Computed values

[PET-OMat-S (machine-learned potential)] MgCd2ZnTe2S2 (P1): formation energy from the elements = -0.70 eV per atom
[DFT (PBEsol)] zinc-blende iron mononitride (F-43m): formation energy from the elements = -0.30 eV per atom
[revTPSS] WMoO6 (P2_1) (remark: doubtful: it includes the strain energy of another functional's geometry): formation energy from the elements = -1.90 eV per atom
[DFT (PBE)] InGaAl2O6 (Cm): formation energy from the elements = -2.22 eV per atom
[LAK] MgCd4HgSe3S3 (Cm) (remark: doubtful: it includes the strain energy of another functional's geometry): formation energy from the elements = -0.84 eV per atom
[PBE+D3(BJ)] SiGeCO2 (C2221): formation energy from the elements = -1.17 eV per atom
[PET-OMAD-S (machine-learned potential)] C40 NbSi2 (P6222): formation energy from the elements = -0.66 eV per atom; vs measured: formation enthalpy = -138.2 kJ/mol
[DFT (PBE)] ZnCd4S4Se (Cm): formation energy from the elements = -0.68 eV per atom